{"formula": "monoclinic Mg1 O1 Sc4", "sg": "C2/c", "xc": "DFT-r2SCAN", "V_zz at the Mg nucleus [×10²¹ V/m²]": 0.96, "Mg-site field-gradient asymmetry parameter": 0.34, "abs(C_Q) for Mg [MHz]": 4.62, "position of the highest-frequency peak in the magnesium NQR spectrum [MHz]": 1.36, "V_zz at the O nucleus [×10²¹ V/m²]": 0.65, "O-site field-gradient asymmetry parameter": 0.22}
{"formula": "orthorhombic Cl1 Gd1 O3 Se1", "sg": "Pnma", "xc": "DFT-r2SCAN", "5d orbital population per Gd atom (occupied states)": 1.2, "gadolinium 5d band centre (filled states only, valence band top at zero) [eV]": -2.61, "4f orbital population per Gd atom (occupied states)": 7.1, "gadolinium 4f band centre (filled states only, valence band top at zero) [eV]": -2.54, "4p orbital population per Se atom (occupied states)": 2.1, "selenium 4p band centre (filled states only, valence band top at zero) [eV]": -4.54}
{"formula": "monoclinic Ca1 P1 Te3", "sg": "P2_1/c", "xc": "r2SCAN+rVV10 shifted to the HSE06 gap", "refractive index in the long-wavelength limit": 3.11, "ε_∞": 9.70, "refractive index at a wavelength of 589 nm": 4.16, "long-wavelength birefringence": 0.172, "birefringence at 589 nm": 0.685, "photon energy at which the direct absorption coefficient reaches 1 μm⁻¹ [eV]": 1.96}
{"formula": "monoclinic Ag1 Cl6 Cs1 Y1", "sg": "C2", "xc": "DFT-HSE06", "calculated band gap [eV]": 1.63}